compound; symmetry; method; remark; formation energy referenced to the R3 phases of NaFe2BiO6 and NaTi2BiO6 [meV atom⁻¹]
NaTiFeBiO6; R3, No. 146; LDA; doubtful: it includes the strain energy of another functional's geometry; 44.60